First-principles data

When orthorhombic HfPt$_2$Ga$_2$ intermetallic in Pmmn, orthorhombic is calculated with r²SCAN, the interband imaginary permittivity ε″ at 0.5 eV is 28, the interband imaginary permittivity ε″ at 0.75 eV is 33, the interband imaginary permittivity ε″ at 1 eV is 35, the interband imaginary permittivity ε″ at 1.25 eV is 27, the interband imaginary permittivity ε″ at 1.5 eV is 25 and the interband imaginary permittivity ε″ at 2 eV is 19.
When rhombohedral Mg$_3$Ag$_4$Al intermetallic in R$\bar{3}$m, rhombohedral is calculated with r²SCAN, the interband imaginary permittivity ε″ at 3 eV is 7.6 and the interband imaginary permittivity ε″ at 5 eV is 2.1.
When monoclinic Ba$_2$In$_3$Sn intermetallic in Cm, monoclinic is calculated with r²SCAN, the interband imaginary permittivity ε″ at 0.5 eV is 35, the interband imaginary permittivity ε″ at 0.75 eV is 28, the interband imaginary permittivity ε″ at 1 eV is 24, the interband imaginary permittivity ε″ at 1.25 eV is 21, the interband imaginary permittivity ε″ at 1.5 eV is 21 and the interband imaginary permittivity ε″ at 2 eV is 22.
When hexagonal hafnium gallium antimonide Hf$_5$GaSb$_3$ in P6$_3$/mcm, hexagonal is calculated with r²SCAN, the interband imaginary permittivity ε″ at 0.5 eV is 66, the interband imaginary permittivity ε″ at 0.75 eV is 49, the interband imaginary permittivity ε″ at 1 eV is 43, the interband imaginary permittivity ε″ at 1.25 eV is 37, the interband imaginary permittivity ε″ at 1.5 eV is 32 and the interband imaginary permittivity ε″ at 2 eV is 21.
We ran r²SCAN on rhombohedral Zr$_2$BSe in R$\bar{3}$m, rhombohedral and found that its interband imaginary permittivity ε″ at 3 eV is 14 and its interband imaginary permittivity ε″ at 5 eV is 9.5.
When Zr4IrPd in P4/mcc is calculated with r²SCAN, the interband imaginary permittivity ε″ at 0.5 eV is 121, the interband imaginary permittivity ε″ at 0.75 eV is 74, the interband imaginary permittivity ε″ at 1 eV is 48, the interband imaginary permittivity ε″ at 1.25 eV is 40, the interband imaginary permittivity ε″ at 1.5 eV is 30 and the interband imaginary permittivity ε″ at 2 eV is 23.
We ran r²SCAN on SrCaAgZn in Amm2 and found that its interband imaginary permittivity ε″ at 3 eV is 3.8 and its interband imaginary permittivity ε″ at 5 eV is 2.2.
When orthorhombic SrZnAl$_2$ intermetallic in Cmcm, orthorhombic is calculated with r²SCAN, the interband imaginary permittivity ε″ at 3 eV is 15 and the interband imaginary permittivity ε″ at 5 eV is 4.3.
We ran r²SCAN on tetragonal TaPd$_6$Sn intermetallic in P4/mmm, tetragonal and found that its interband imaginary permittivity ε″ at 0.5 eV is 17, its interband imaginary permittivity ε″ at 0.75 eV is 21, its interband imaginary permittivity ε″ at 1 eV is 41, its interband imaginary permittivity ε″ at 1.25 eV is 52, its interband imaginary permittivity ε″ at 1.5 eV is 38 and its interband imaginary permittivity ε″ at 2 eV is 30.
When monoclinic YCu$_2$Sn$_2$ intermetallic in P2$_1$/m, monoclinic is calculated with r²SCAN, the interband imaginary permittivity ε″ at 3 eV is 14 and the interband imaginary permittivity ε″ at 5 eV is 7.4.
We ran r²SCAN on tetragonal Ca$_5$Cu$_2$Zn intermetallic in I4/mcm, tetragonal and found that its interband imaginary permittivity ε″ at 3 eV is 2.9 and its interband imaginary permittivity ε″ at 5 eV is 3.2.
We ran r²SCAN on ScTi5 in P-62m and found that its interband imaginary permittivity ε″ at 3 eV is 15 and its interband imaginary permittivity ε″ at 5 eV is 5.8.